Computed values

Compound	Space group	Case	Method	Theoretical minimum direct energy gap [eV]
GaLuO$_{3}$	Imma	using the LuAlO$_{3}$ cell parameters	DFT-HSE06	6.241